Simulation summary

Q: What does PBEsol give for the band of the antisymmetric Si-O stretch of O bonded to C and Si (mixed with the O-C stretch of CH2 bonded to C and O; skeletal bend at Si bonded to four O; one mode per cell) at the reacting site after the step O-H* + Si(OEt)4 → O-Si(OEt)3* + EtOH on amorphous InGaZnO$_{4}$ slab bearing 6.9 OH per square nanometer of surface (1.2 nm² cell) (remark: such values missed their lab check in r2SCAN+rVV10; one small patch, and a learned potential made the glass; the product may have lower forms)?
A: The ν̃_harm is 753 cm-1.

Task: estimate the PBEsol at r2SCAN's lattice result for the Ge$_\text{Ga}$-C$_\text{O}$ complex in beta-Ga$_{2}$O$_{3}$ (charge 0, at a 3-fold site of O and a 4-fold site of Ga, C1 symmetry, local vibrational mode: the highest of 2, mainly a stretch of Ge-C) (remark: its lab check passed, but had no case like this).
Answer: ν$_{harm}$ 885 cm-1

Task: estimate the r2SCAN+rVV10 result for the band of the Si-O stretch of OH bonded to Si (mixed with the motion of the slab's own bonds; bend of OH bonded to Si; the higher in wavenumber of 2 such; one mode per cell) at the reacting site after the step O-HfI3* + H → O-HfI2* + HI (earlier: HfI4 binds at O-H and loses I as HI) on α-cristobalite SiO$_{2}$(101) surface with 4.9 single silanol groups per nm² (1.6 nm² cell) (remark: such values missed their lab check in r2SCAN+rVV10; the product may have lower forms).
Answer: ν̃_harm 969 cm-1 and harmonic band position after H → D exchange 944 cm-1

Q: What does r2SCAN+rVV10 give for the band of the antisymmetric Si-Cl stretch of Cl bonded to Si (one mode per cell) at the reacting site after the step SiHCl3(g) → SiHCl2* + Cl* (at two neighbouring top atoms (bare Si and bare Si)) on otherwise H-terminated Si(111) (1.2 nm² cell) (remark: the product may have lower forms)?
A: The ν̃_harm is 566 cm-1.

Q: What does rev-vdW-DF2 give for the band of the antisymmetric Si-N stretch of NH bonded to two Si (one mode per cell) at the reacting site before the step Ru(dmbd)(CO)3 → Ru(dmbd)(CO)2* + CO (dmbd = 2,3-dimethylbutadiene) on (0001) face of beta-Si$_{3}$N$_{4}$ carrying 6.0 NH$_{2}$ sites and 6.0 NH sites per nm² (1.5 nm² cell) (remark: such values missed their lab check in r2SCAN+rVV10; less sure, as it couples to atoms that were held)?
A: The ν̃_harm is 926 cm-1.

Task: estimate the PBEsol at r2SCAN's lattice result for the H$_\text{i}$-Sr$_\text{Hf}$ complex in ferroelectric orthorhombic HfO$_{2}$ (charge -3, C1 symmetry, local vibrational mode: the highest of 3).
Answer: ν$_{harm}$ 1425 cm-1

Task: estimate the RPBE at r2SCAN's lattice result for the Si$_\text{C}$-Cl$_\text{C}$ complex in 4H-SiC (P6$_{3}$mc, hexagonal) (4H polytype, charge +2, Cs symmetry, local vibrational mode: the 2nd highest of 2, in a phonon gap) (remark: its lab check passed, but had no case like this).
Answer: ν$_{harm}$ 675 cm-1

Q: What does r2SCAN+rVV10 give for the band of the Mo-C stretch of C bonded to three Mo and O (one mode per cell) at the reacting site after the step W(CO)6 → W(CO)5* + CO* on clean Mo(110) (1.1 nm² cell) (remark: such values missed their lab check in r2SCAN+rVV10; the product may have lower forms)?
A: The ν̃_harm is 406 cm-1.

Task: estimate the r2SCAN+rVV10 result for the band of the antisymmetric Si-F stretch of F bonded to Si (the lower in wavenumber of 2 such; one mode per cell) at the reacting site before the step F* + SiF3* → SiF4 (earlier: SiF4 dissociates at its bond to F) on clean Ir(111) (1.0 nm² cell) (remark: such values missed their lab check in r2SCAN+rVV10).
Answer: ν̃_harm 893 cm-1

Task: estimate the rev-vdW-DF2 result for the band of the C-C stretch of CH bonded to two C and Ru (mixed with the skeletal bend at Ru bonded to two C and 9 Ru; bend of CH bonded to two C and Ru; the 3rd highest in wavenumber of 4 such; one mode per cell) at the reacting site after the step C5H5* → C5H4* + H* (earlier: Cp is adsorbed alone) on clean Ru(0001) (1.0 nm² cell) (remark: such values missed their lab check in r2SCAN+rVV10; the product may have lower forms).
Answer: ν̃_harm 986 cm-1

Q: What does r2SCAN give for the N$_\text{i}$-Sc$_\text{Ga}$ complex in GaN (charge -1, C1 symmetry, local vibrational mode: the highest of 5, an asymmetric N-N-Ga stretch) (remark: the structure may be metastable in r2SCAN)?
A: The ν$_{harm}$ is 1098 cm-1, the harmonic wavenumber after ¹⁴N → ¹⁵N isotopic substitution at the defect N atom is 1074 cm-1 and the vibrational frequency in the harmonic approximation with an N at 1.45 Å from the defect's N labeled as ¹⁵N rather than ¹⁴N is 1087 cm-1.

Task: estimate the rev-vdW-DF2 result for the band of the C-C stretch of CH2 bonded to C and Ru (mixed with the C-C stretch of CH3 bonded to C; the lower in wavenumber of 2 such; one mode per cell) at the reacting site after the step Ru(dmbd)(CO)3 → Ru(dmbd)(CO)2* + CO (dmbd = 2,3-dimethylbutadiene) on hydroxylated α-Al2O3(0001), with 15.3 bridging OH per nm² (1.4 nm² cell) (remark: such values missed their lab check in r2SCAN+rVV10; the product may have lower forms).
Answer: ν̃_harm 1254 cm-1